1. Ba2PtCu (space group R3m): DFT-r2SCAN unit cell dimension a 4.502 angstrom, lattice parameter c 25.22 angstrom, density 6.001 g/cc, mean nearest-neighbour distance 2.941 angstrom
2. Sr₃Ca₅N₄F₄ (space group #8): r2SCAN+D3(BJ)-ATM (remark: doubtful: it includes the strain energy of another functional's geometry) E_form -2.22 eV per atom
3. Cd₂Sn₂As₂BiSb (space group #5): PBEsol+D3(BJ) (remark: doubtful: it includes the strain energy of another functional's geometry) E_form 0.09 eV per atom
4. Zr₂Co₂Ag (space group #71), -0.75% biaxial strain in the (001) plane: EAM (force field) (remark: doubtful: it relaxed to a cell whose proportions differ from the given one's by over 8%) minimum optical phonon frequency ω_min at the Γ point (imaginary modes negative) 27.05 cm^-1
5. ordered Sn₀.₅Ge₂.₅C (space group #35): DFT-PBEsol minimum optical phonon frequency ω_min at the Γ point (imaginary modes negative) 72.75 cm^-1
6. Be₂Zn₄S₅Se (space group #156): DFT-PBEsol ε(0) 8.8
7. MgNbCu₄ (space group #216), on the lattice of MgZrCu4: DFT-PBEsol electron-phonon coupling strength λ 0.462, electron mean free path at room temperature 3.111 nm
8. TaMoIr₂ (space group #119): rev-vdW-DF2 density of states N(E) averaged over approximately EF ± 0.2 eV 0.898 states/eV per atom, average electron speed at the Fermi level 4.046 10⁵ m/s